First-principles data

We ran HSE06+D3 on Bi₄S₄Br₂ICl (Fmm2) (remark: doubtful: the cell and its end members may not have kept one structure) and found that its mixing energy relative to Bi₂S₂BrI and Bi₂S₂BrCl in the Pmm2 structure is 3.782 meV atom⁻¹.